| Compound | System | Functional | Remark | Arrhenius activation energy for desorption of the gaseous product at 250 °C [eV] | log10 of the first-order rate constant for desorption of the gaseous product in s⁻¹ at 250 °C |
|---|---|---|---|---|---|
| amorphous SiO2 with 4.1 OH per nm² | reaction O-H* + Ru(EtCp)2 → O-Ru(EtCp)* + EtCpH (Ru(EtCp)2 = bis(ethylcyclopentadienyl)ruthenium) at a full inhibitor layer of butyltrihydroxysilane (bound by Si(nBu)(OH)3 + H* → SiC4H11O2* + H2O; 2.8 per nm²), less one molecule per cell,, 1.45 nm² cell, gas at 10 Pa | transition-state theory on ωB97M-V//r²SCAN+rVV10 | not checked against measurements; one patch of a glass that a learned potential made; the separated products may be too high; the slab has a lower form; with estimated vibrations | 0.86 | 9.4 |